Simulation summary

GaAu2BS4 (space group I-4, no. 82)
functional: BSE on r2SCAN
B K-edge linear dichroism: 0.97 Mb

GaCu2BS4 (space group I-4, no. 82)
functional: BSE on r2SCAN
B K-edge linear dichroism: 2.24 Mb